Calculated properties

| Compound | Space group | System | Theory | Remark | Result |
|---|---|---|---|---|---|
| ordered In₀.₁₂₅Al₀.₈₇₅N | No. 8 | Sr_In defect, ordered alloy, chemical potentials vs. elemental references: -2.06 eV (Sr), 0 eV (In) | r²SCAN with HSE06 band edges + a polaron self-interaction correction | not checked against measurements | formation energy with Fermi level at valence band top (charge 0) 4.53 eV |
| I-Si(100) surface (2×1, 1 I on each dimer atom) | - | etch step (*Si)2(*SiI)SiI + HF(g) → (*Si)2(*SiI)SiF + HI(g) (HF replacing I), in-plane cell area of 1.18 nm² | HSE06-D3(BJ)//r²SCAN+rVV10 | includes the strain of a crowded layer; its k-points omit Γ, so the gap may be too wide | calculated gap of the thin slab with its surface states (before the step) 1.84 eV; highest occupied level of the slab (before the step, relative to vacuum) -5.86 eV; lowest unoccupied level of the slab (before the step, relative to vacuum) -4.01 eV; calculated gap of the thin slab with its surface states (at the transition state) 1.82 eV; calculated gap of the thin slab with its surface states (after the step, with any gaseous product gone) 1.78 eV; highest occupied level of the slab (after the step, with any gaseous product gone, relative to vacuum) -5.86 eV |
| gaseous Rh(OH) | - | name: hydroxorhodium | binary-encounter-Bethe (BEB) theory on G0W0 levels//ωB97X-D3(BJ) | not checked against measurements | electron-impact ionization rate coefficient (Maxwellian electrons, kT = 2 eV) 6.8e-16 m³/s; electron-impact ionization rate coefficient (Maxwellian electrons, kT = 3 eV) 4.1e-15 m³/s; electron-impact ionization rate coefficient (Maxwellian electrons, kT = 5 eV) 2e-14 m³/s; electron-impact ionization rate coefficient (Maxwellian electrons, kT = 10 eV) 8.3e-14 m³/s |
| (101) face of α-cristobalite (SiO₂) bearing 4.9 single silanols (≡Si–OH) per square nanometre | - | reaction O-AlMe(OiPr)* + H2O → O-AlMe(OH)* + iPrOH (co-reactant's ligand exchange; following O-H* + AlMe2(OiPr) → O-AlMe(OiPr)* + CH4; the grafted Al is bonded to one O and one OH of the surface), simulation cell of area 1.63 nm² | transition-state theory on HSE06-D3(BJ)//r²SCAN+rVV10 | r2SCAN+rVV10 missed its lab check on barriers; the products lie above the transition state | log10 of the rate constant of crossing the barrier in s⁻¹ (from the adsorbed state, 100 °C) 9.4; log10 of the rate constant of crossing the barrier in s⁻¹ (from the adsorbed state, 200 °C) 9.9; log10 of the rate constant of crossing the barrier in s⁻¹ (from the adsorbed state, 300 °C) 10.2; log10 of the rate constant of crossing the barrier in s⁻¹ (from the adsorbed state, 400 °C) 10.4 |